First-principles data

Task: estimate the r2SCAN meta-GGA result for interstitial O in Ba3ZnO4 in Pmc21.
Answer: single-atom oxygen binding energy in the host 0.63 eV, volume occupied by a single inserted O atom 7.9 Å^3 and change in total magnetic moment of the cell on adding one O atom 0.00 μB